DFT results

Task: estimate the r2SCAN-L result for MgTaRh2 (P4/mmm).
Answer: volume per atom 15.7 Å³/atom

Task: estimate the DFT-r2SCAN result for a substitutional arsenic impurity at the copper site in CuO (copper oxide) (P4_2/mmc, no. 131) (1 in 16).
Answer: density of states within about 0.4 eV of the Fermi energy 0.595 states/eV per atom